Simulation summary

Mn3Ni (I4/mmm, no. 139) by DFT (r2SCAN) => largest atomic moment 3.57 μB, magnetisation 0.92 T, size of the spin polarisation at Fermi level 27 %, lead of parallel spins over the best other order -126 meV per magnetic atom
HfVW (Imma, no. 74), (101) surface plane by DFT (r2SCAN) => surface energy 2.80 J/m2
MnPt7 (Fm-3m, no. 225) by DFT (r2SCAN) => formation energy -0.27 eV/atom
F8Hg3K2 (C2/m, no. 12) by DFT (r2SCAN) => volume 19.3 Å³/atom